First-principles data

PBEsol gives tetragonal Ti₄CrGe₃ (I4/mcm, tetragonal) an elastic stiffness constant C33 of 313.1 GPa, an elastic stiffness constant C44 of 67.01 GPa, a Poisson's ratio from the Hill-averaged bulk and shear moduli of 0.284, a polycrystalline longitudinal elastic wave velocity vl of 6.414 km s⁻¹, a transverse wave speed cT in a polycrystalline solid of 3.523 km s⁻¹ and an elastic-constant Debye temperature TD of 477.3 K. r²SCAN predicts that orthorhombic LaZnSi (F222, orthorhombic) has an elastic stiffness constant C33 of 178.3 GPa, an elastic stiffness constant C44 of 60.75 GPa, a Poisson's ratio from the Hill-averaged bulk and shear moduli of 0.202, a polycrystalline longitudinal elastic wave velocity vl of 5.221 km s⁻¹, a transverse wave speed cT in a polycrystalline solid of 3.189 km s⁻¹ and an elastic-constant Debye temperature TD of 372.2 K. PBEsol predicts that hexagonal Sc₂HfZn₆ (P6/mmm, hexagonal) has an elastic stiffness constant C33 of 134.9 GPa, an elastic stiffness constant C44 of 62.61 GPa, a Poisson's ratio from the Hill-averaged bulk and shear moduli of 0.229, a polycrystalline longitudinal elastic wave velocity vl of 5.005 km s⁻¹, a transverse wave speed cT in a polycrystalline solid of 2.967 km s⁻¹ and an elastic-constant Debye temperature TD of 384.7 K. LDA+U predicts that trigonal SrSiV₂O₈ (P3̄, trigonal) has an elastic stiffness constant C33 of 130.7 GPa, an elastic stiffness constant C44 of 56.75 GPa, a Poisson's ratio from the Hill-averaged bulk and shear moduli of 0.149, a polycrystalline longitudinal elastic wave velocity vl of 5.070 km s⁻¹, a transverse wave speed cT in a polycrystalline solid of 3.256 km s⁻¹ and an elastic-constant Debye temperature TD of 463.4 K. PBEsol gives tetragonal Ru₄RhAl₅ (P4/m, tetragonal) an elastic stiffness constant C33 of 345.8 GPa, an elastic stiffness constant C44 of 130.7 GPa, a Poisson's ratio from the Hill-averaged bulk and shear moduli of 0.277, a polycrystalline longitudinal elastic wave velocity vl of 6.772 km s⁻¹, a transverse wave speed cT in a polycrystalline solid of 3.762 km s⁻¹ and an elastic-constant Debye temperature TD of 528.4 K. PBEsol gives tetragonal SrMg₂PtSi (I4mm, tetragonal) an elastic stiffness constant C33 of 109.0 GPa, an elastic stiffness constant C44 of 30.21 GPa, a Poisson's ratio from the Hill-averaged bulk and shear moduli of 0.295, a polycrystalline longitudinal elastic wave velocity vl of 4.354 km s⁻¹, a transverse wave speed cT in a polycrystalline solid of 2.349 km s⁻¹ and an elastic-constant Debye temperature TD of 279.6 K. PBEsol gives Ba5CaMg4 (P4/mmm) an elastic stiffness constant C33 of 21.92 GPa, an elastic stiffness constant C44 of 17.24 GPa, a Poisson's ratio from the Hill-averaged bulk and shear moduli of 0.224, a polycrystalline longitudinal elastic wave velocity vl of 3.059 km s⁻¹, a transverse wave speed cT in a polycrystalline solid of 1.824 km s⁻¹ and an elastic-constant Debye temperature TD of 173.8 K. PBEsol gives SrMgZnGe2 (I-4m2) an elastic stiffness constant C33 of 87.45 GPa, an elastic stiffness constant C44 of 28.81 GPa, a Poisson's ratio from the Hill-averaged bulk and shear moduli of 0.275, a polycrystalline longitudinal elastic wave velocity vl of 4.323 km s⁻¹, a transverse wave speed cT in a polycrystalline solid of 2.407 km s⁻¹ and an elastic-constant Debye temperature TD of 288.0 K. PBEsol gives TaW6 (I4/mmm) an elastic stiffness constant C33 of 507.9 GPa, an elastic stiffness constant C44 of 135.1 GPa, a Poisson's ratio from the Hill-averaged bulk and shear moduli of 0.297, a polycrystalline longitudinal elastic wave velocity vl of 5.091 km s⁻¹, a transverse wave speed cT in a polycrystalline solid of 2.736 km s⁻¹ and an elastic-constant Debye temperature TD of 361.5 K. PBEsol gives tetragonal MoNi₄ (I4/m, tetragonal) an elastic stiffness constant C33 of 338.0 GPa, an elastic stiffness constant C44 of 147.8 GPa, a Poisson's ratio from the Hill-averaged bulk and shear moduli of 0.321, a polycrystalline longitudinal elastic wave velocity vl of 6.317 km s⁻¹, a transverse wave speed cT in a polycrystalline solid of 3.242 km s⁻¹ and an elastic-constant Debye temperature TD of 482.8 K. PBEsol predicts that trigonal YAlSi₂ (P3̄m1, trigonal) has an elastic stiffness constant C33 of 125.8 GPa, an elastic stiffness constant C44 of 56.22 GPa, a Poisson's ratio from the Hill-averaged bulk and shear moduli of 0.287, a polycrystalline longitudinal elastic wave velocity vl of 6.211 km s⁻¹, a transverse wave speed cT in a polycrystalline solid of 3.392 km s⁻¹ and an elastic-constant Debye temperature TD of 420.8 K. PBEsol gives trigonal V₃CrAl₂C₂ (P3m1, trigonal) an elastic stiffness constant C33 of 341.1 GPa, an elastic stiffness constant C44 of 159.6 GPa, a Poisson's ratio from the Hill-averaged bulk and shear moduli of 0.199, a polycrystalline longitudinal elastic wave velocity vl of 8.571 km s⁻¹, a transverse wave speed cT in a polycrystalline solid of 5.253 km s⁻¹ and an elastic-constant Debye temperature TD of 765.8 K. PBEsol gives Ca2Mg2Cu (R-3m) an elastic stiffness constant C33 of 65.52 GPa, an elastic stiffness constant C44 of 11.46 GPa, a Poisson's ratio from the Hill-averaged bulk and shear moduli of 0.265, a polycrystalline longitudinal elastic wave velocity vl of 4.766 km s⁻¹, a transverse wave speed cT in a polycrystalline solid of 2.696 km s⁻¹ and an elastic-constant Debye temperature TD of 305.0 K. PBEsol predicts that tetragonal Y₅InTe₄ (I4/m, tetragonal) has an elastic stiffness constant C33 of 169.0 GPa, an elastic stiffness constant C44 of 17.89 GPa, a Poisson's ratio from the Hill-averaged bulk and shear moduli of 0.281, a polycrystalline longitudinal elastic wave velocity vl of 4.140 km s⁻¹, a transverse wave speed cT in a polycrystalline solid of 2.286 km s⁻¹ and an elastic-constant Debye temperature TD of 248.8 K. PBEsol gives hexagonal MgHf₄InN₂ (P6̄m2, hexagonal) an elastic stiffness constant C33 of 211.7 GPa, an elastic stiffness constant C44 of 82.13 GPa, a Poisson's ratio from the Hill-averaged bulk and shear moduli of 0.242, a polycrystalline longitudinal elastic wave velocity vl of 4.751 km s⁻¹, a transverse wave speed cT in a polycrystalline solid of 2.773 km s⁻¹ and an elastic-constant Debye temperature TD of 358.4 K. PBEsol gives rhombohedral MgPd₆Ga₈ (R3̄, rhombohedral) an elastic stiffness constant C33 of 249.5 GPa, an elastic stiffness constant C44 of 33.48 GPa, a Poisson's ratio from the Hill-averaged bulk and shear moduli of 0.341, a polycrystalline longitudinal elastic wave velocity vl of 4.668 km s⁻¹, a transverse wave speed cT in a polycrystalline solid of 2.295 km s⁻¹ and an elastic-constant Debye temperature TD of 303.4 K.